Computed values

## NbW2MoS8 in Imm2, Sb substituting for W, 1 in 4
r²SCAN+SOC results
remark: doubtful: it includes the strain energy of another functional's geometry
substitution energy E_sub: 5.01 eV

## Ta2NbSi3C6 in P3m1, N substituting for C (site 6 of 6), 1 in 24
PET-OMAD-S (machine-learned potential) results
substitution energy E_sub: -1.30 eV

## CsCl-type RuSi in #221, W at the Si position (W_{Si}), 1/16 substitution
MS-B86bl results
remark: doubtful: it includes the strain energy of another functional's geometry
substitution energy E_sub: 3.12 eV

## ordered Ge0.75Si0.25 in #160, In at the Ge position (In_{Ge}) (site 4 of 12), 1/36 substitution
r2SCAN results
remark: doubtful
substitution energy E_sub: 0.86 eV